First-principles data

formula  space group  system  functional  result
rhombohedral AgSnBi  R3̄m  -  DFT (PBEsol)  density of states N(E) averaged over approximately E_F ± 0.2 eV 0.308 states/eV per atom
tetragonal Zr₄TiC₅  I4/mmm  -  r2SCAN meta-GGA  density of states N(E) averaged over approximately E_F ± 0.2 eV 0.127 states/eV per atom
(100) tetragonal SrAgIn₂Sn surface  I4mm  6.9 Å film  WC  density of states N(E) averaged over approximately E_F ± 0.2 eV 0.417 states/eV per atom
(001) orthorhombic TaNb₂Mo₃ surface  Pmma  9.6 Å film  HSE06 hybrid DFT  density of states N(E) averaged over approximately E_F ± 0.2 eV 0.898 states/eV per atom
(100) tetragonal KRh₂P₂ surface  I4/mmm  5.8 Å film  WC  density of states N(E) averaged over approximately E_F ± 0.2 eV 0.737 states/eV per atom
Ta₃In  -  film with its surfaces parallel to the (110) planes, about 7 Å thick  DFT-LDA  density of states N(E) averaged over approximately E_F ± 0.2 eV 1.012 states/eV per atom
rhombohedral Ti₂Cr₂C₃  R3̄m  -  r2SCAN meta-GGA  density of states N(E) averaged over approximately E_F ± 0.2 eV 0.747 states/eV per atom
Hf6CN5  Cmmm  (010) surface, 20.4 Å film  r2SCAN+rVV10+SOC  density of states N(E) averaged over approximately E_F ± 0.2 eV 0.249 states/eV per atom
Ta₆Mo  -  film with its surfaces parallel to the (101̄1) planes, about 8 Å thick ({653} on the underlying cubic axes), with V for the outermost Ta  r2SCAN meta-GGA  density of states N(E) averaged over approximately E_F ± 0.2 eV 0.916 states/eV per atom; spin polarization near the Fermi level 1.77 %; max. atomic spin moment m_s 2.336 Bohr magnetons
(100) tetragonal CoTi₂Ge₂ surface  P4/mbm  6.1 Å film  DFT (PBEsol)  density of states N(E) averaged over approximately E_F ± 0.2 eV 1.091 states/eV per atom
(101) tetragonal MgHf₂Ir₃ surface  P4/mmm  12.0 Å film  r2SCAN+SOC  density of states N(E) averaged over approximately E_F ± 0.2 eV 0.415 states/eV per atom
(112̄0) hexagonal Sc₃Zr surface  P6̄m2  6.5 Å film  HISS  density of states N(E) averaged over approximately E_F ± 0.2 eV 1.077 states/eV per atom
(101̄0) hexagonal AuZn₅ surface  P6̄2m  16.5 Å film  r2SCAN+SOC  density of states N(E) averaged over approximately E_F ± 0.2 eV 0.188 states/eV per atom
tetragonal Hf₂AgZn₂  P4/mbm  -  DFT (PBEsol)  density of states N(E) averaged over approximately E_F ± 0.2 eV 0.624 states/eV per atom; isotropic shear modulus μ (Hill approximation) 60.41 GPa; Young's modulus (Voigt–Reuss–Hill average) 156.6 GPa; single-crystal elastic constant C11 193.5 GPa; single-crystal elastic constant C12 88.20 GPa; single-crystal elastic constant C13 109.5 GPa
AuAg₄  -  film with its surfaces parallel to the (001) planes, about 10 Å thick ({100} on the underlying cubic axes), with Pd for the outermost Ag  LDA (VWN)  density of states N(E) averaged over approximately E_F ± 0.2 eV 0.577 states/eV per atom
TiPd2  I4/mmm  (001) surface, 12.9 Å film  DFT-LDA  density of states N(E) averaged over approximately E_F ± 0.2 eV 0.898 states/eV per atom